Simulation summary

| formula | space group | case | theory | remark | result |
|---|---|---|---|---|---|
| Ag8SbAs2 | C2/m | - | HSE06 | - | density of states N(E) averaged over approximately EF ± 0.4 eV 0.187 states/eV per atom |
| In4Ga2P3Sb3 | No. 1 | neutral vacancy on the gallium sublattice (next to 3 P and 1 Sb), 36-atom supercell | PBEsol | - | density of states N(E) averaged over approximately EF ± 0.4 eV 0.159 states/eV per atom |
| ZrSn3S5BrTe2 | Cm | close pair | HSE12 | - | density of states N(E) averaged over approximately EF ± 0.4 eV 0.197 states/eV per atom |
| MnFe6Co7 | P2/m | Ag substituting for Fe (site 1 of 3), 16.7% Ag | HISS | - | density of states N(E) averaged over approximately EF ± 0.4 eV 0.279 states/eV per atom; electron spin polarization in an energy window around EF -23.59 %; total magnetization of the cell 31.7 μB; maximum site-projected spin moment 3.868 μB |
| Pa3P4 | No. 220 | neutral vacancy on the protactinium sublattice, 28-atom supercell | HSE06 | - | density of states N(E) averaged over approximately EF ± 0.4 eV 0.698 states/eV per atom |
| Pd13Al9 | No. 164 | platinum-on-palladium substitution (site 1 of 4), sublattice concentration 1/26 | HSE06 | - | density of states N(E) averaged over approximately EF ± 0.4 eV 0.235 states/eV per atom |
| HfTa2N | No. 129 | - | r2SCAN+SOC | - | density of states N(E) averaged over approximately EF ± 0.4 eV 0.631 states/eV per atom |
| Mn2PtNi5 | No. 55 | - | WC | - | density of states N(E) averaged over approximately EF ± 0.4 eV 1.063 states/eV per atom; electron spin polarization in an energy window around EF 13.03 %; maximum site-projected spin moment 3.124 μB |
| CaIr2Sn2 | Cmme | Zr substituting for Ca, 1 in 6 | HSE06 | - | density of states N(E) averaged over approximately EF ± 0.4 eV 0.330 states/eV per atom |
| ZrNb2P | No. 63 | hafnium-on-niobium substitution, sublattice concentration 1/12 | PBEsol | - | density of states N(E) averaged over approximately EF ± 0.4 eV 0.596 states/eV per atom |
| Ga3NAsSb | No. 8 | neutral interstitial nitrogen, 36-atom supercell | PBEsol+D3 | - | density of states N(E) averaged over approximately EF ± 0.4 eV 0.131 states/eV per atom |
| B2 MnPd | No. 221 | molybdenum-on-manganese substitution, sublattice concentration 1/16 | AM05 | not the ground state; doubtful | density of states N(E) averaged over approximately EF ± 0.4 eV 0.656 states/eV per atom; electron spin polarization in an energy window around EF -35.01 %; total magnetization of the cell 64.4 μB; maximum site-projected spin moment 3.925 μB |